Calculated properties

r2SCAN shifted to the HSE06 gap gives AcAl(PO4)2 (C2/m) an E_onset (direct absorption, α = 1/μm) of 7.80 eV, a calculated onset energy in excess of the band gap Eg of 0.89 eV, an E_onset (direct absorption, α = 10/μm) of 8.56 eV, a direct optical absorption coefficient α at λ = 589 nm of 0.00 per μm and a theoretical maximum power conversion efficiency of a 0.5 μm thick solar cell from direct absorption of 0.0 %.